DFT results

At the RPBE on rescaled r2SCAN geometries level, decohesion at a (111) layer of molybdenum atoms substituting for aluminum in Al (aluminium) (Fm-3m, no. 225) (3.63 Mo per nm² or 1 per 4 primitive cells of the plane, neutral cell, cut between atomic planes 2.30 Å apart) (remark: not checked against measurements) shows a change in the work of rigid separation from the pure host value, per molybdenum atom of 0.68 eV, an ideal cleavage strength (rigid separation, estimated at the opening where the r2SCAN stress peaks) of 13.6 GPa and a relative change in peak traction compared with the pure crystal, estimated at the r2SCAN peak opening of 26.2 %.